[r²SCAN] ScMg2Cu2 [P-1]: ν (Hill average) = 0.323, longitudinal sound speed in the polycrystalline material = 5.113 km s⁻¹, polycrystalline transverse sound velocity = 2.617 km s⁻¹, Debye characteristic temperature from elastic data = 330.8 K
[r²SCAN] delafossite silver indium oxide, vanadium replacing In, 1/7 substitution: lattice parameter along the a axis = 3.253 Å, average distance from the impurity site to the 6 nearest atoms = 2.041 Å, atomic volume change ΔΩ/Ω_0 = -2.263 %